DFT results

| Formula | Space group | Case | Method | Surface energy γ [J m-2] |
|---|---|---|---|---|
| Ba2BiInO6 | Fm-3m, cubic | (111) surface, terminated by a half-occupied layer of Bi, with BaO3 beneath | DFT (r2SCAN) | 1.56 |